[r²SCAN on HSE06 geometries] HfZrO4 [Pc], Ga on Hf's site next to Ta on Hf's site, polar orthorhombic phase, Hf and Zr in alternate (001) planes, charge -1, spin 1/2, about C1 symmetry, nucleus: Zr with 7 O at 2.08 to 2.29 Å, 3.39 Å from the atom with the most spin (remark: hardly checked against measurements for such a metal; the isotropic part lacks core polarization; in a test radical the isotropic part was over 25% off the all-electron value): ⁹¹Zr dipolar hyperfine term T (A∥ = a_iso + 2T) = 0.73 MHz
[DD-PBE0 on HSE06 geometries] monoclinic ZrO2, complex formed by a Nb substitutional on Zr and a F substitutional on O (NbZr–FO), charge +1, spin 1/2, on the O site with 3 Zr at a mean 2.09 Å, about C1 symmetry, nucleus: Zr with 7 O at 2.05 to 2.29 Å, 3.37 Å from the atom with the most spin (remark: hardly checked against measurements for such a metal; the isotropic part lacks core polarization): ⁹¹Zr dipolar hyperfine term T (A∥ = a_iso + 2T) = -0.62 MHz